First-principles data

Ta2SnO6 in C2/m | r²SCAN | electron band mass 0.97 m₀
ordered MoTe0.25S1.75 in R3m | r2SCAN+rVV10 | electron band mass 0.70 m₀